{"compound": "V_O + 2 F near the a-ZrO2/a-Al2O3 interface", "system": "0.1 Å into the amorphous Al2O3 from interface 1", "method": "DFT-HSE06", "remark": "one site in one model; shallow levels aren't counted; a nearby site is lower; a lower state of another sort isn't counted; includes a wider rearrangement of the stack; its depth differs with its charge", "stable charge with the Fermi level at the VBM of amorphous ZrO2 [e]": 2, "stable charge with the Fermi level at the CBM of amorphous ZrO2 [e]": 0.00}
{"compound": "an O vacancy near the interface of amorphous ZrO2 on amorphous SiO2", "system": "4.7 Å into the amorphous ZrO2 from interface 2, at a site bonded to 2 Zr", "method": "DFT-HSE06", "remark": "one site in one model; shallow levels aren't counted; includes a wider rearrangement of the stack; a lower structure may be missing", "stable charge with the Fermi level at the VBM of amorphous ZrO2 [e]": 2, "stable charge with the Fermi level at the CBM of amorphous ZrO2 [e]": 0.00}